The neutral Pd vacancy (V_Pd) in a sheet of PdSeO₃ (supercell of 40 atoms) was studied in r2SCAN+rVV10 (remark: doubtful), where its CBM depth below vacuum equals 5.52 eV.